{"formula": "ScCu4Al", "sg": "F-43m", "case": "Sn substituting for Al, 1 in 4", "xc": "MACE-MPA-0 (machine-learned potential)", "energy of substitution [eV]": 0.19}